| formula | symmetry | case | theory | remark | result |
|---|---|---|---|---|---|
| Cu3Au-type Cu3Pt | - | - | DFT-PBEsol | doubtful | average vF 6.007 10⁵ m/s |
| Ge3C | P3m1 | -1.6% equibiaxial strain in (0001) | DFT-r2SCAN | doubtful | average vF 4.746 10⁵ m/s |
| AlB2-type HoB2 | - | - | WC | - | average vF 0.513 10⁵ m/s; max. atomic spin moment ms 3.781 μ_B |
| AgGaSn | I4mm | +1% biaxial strain in the (001) plane | DFT-PBEsol | doubtful | average vF 10.64 10⁵ m/s; E_strained − E_unstrained 1.201 meV/atom |
| L10 AuCu | P4/mmm | - | MS2 | doubtful | average vF 10.80 10⁵ m/s |
| NiAg | Cmmm | - | DFT-PBEsol | - | average vF 2.990 10⁵ m/s; max. atomic spin moment ms 0.219 μ_B |
| Ag3Pt | Pm-3m | - | AM05 | - | average vF 8.442 10⁵ m/s |
| hcp Ni | P63/mmc | - | DFT-PBE | doubtful | average vF 1.953 10⁵ m/s |
| GaSi2 | P-3m1 | at the lattice parameters of GaAl2 | PW91 | doubtful | average vF 11.32 10⁵ m/s |
| TiNbRu2 | Fm-3m | at 5 GPa | DFT-PBE | - | average vF 3.349 10⁵ m/s |
| InAl2 | I4/mmm | at a pressure of 12 GPa | DFT-PBEsol | doubtful | average vF 11.73 10⁵ m/s |
| Ti3Zn | Pm-3m | - | PBE+SOC | doubtful | average vF 1.903 10⁵ m/s |
| L10 NiCu | P4/mmm | - | DFT-PBEsol | - | average vF 2.929 10⁵ m/s |
| AuCu3-type LaBi3 | - | - | DFT-PBEsol | doubtful | average vF 8.164 10⁵ m/s |
| hcp Cd | P6_3/mmc | - | DFT (LDA) | doubtful | average vF 14.23 10⁵ m/s |
| gamma-TiH | P4_2/mmc | -2.4% equibiaxial strain in (001) | WC | - | average vF 2.540 10⁵ m/s; mean in-plane normal stress in the tension-positive convention -5.192 GPa |